Compound; Method; Remark; Standard deviation among samples of the long-range migration barrier measured from the deepest site, charge +2 [eV]
an O vacancy in amorphous InGaZnO4 (cooled at 270 K/ps); r2SCAN; "a learned potential made the glass; not checked against measurements"; 0.25